crystal & space group & functional & result \\
\hline
BaPt3In2 & P6/mmm & r2SCAN & absorption of a small sphere in water (400 to 700 nm) 29 μm²/μm³; absorption of a small sphere in water (700 to 1350 nm) 3.8 μm²/μm³ \\
Y2NbIr4Ge3 & P-4m2 & r2SCAN & reflectance (450 nm) 47 %; reflectance (550 nm) 43 %; reflectance (633 nm) 44 %; reflectance (650 nm) 45 % \\